First-principles data

## Ra2SrMoO6 in I4/m
r2SCAN+U, harmonic results
r2SCAN+U strontium phonon band center: 168 cm^-1